{"formula": "ScTa2C3", "sg": "P-3m1, trigonal", "xc": "r²SCAN", "cell volume per atom [Å3/atom]": 11.5}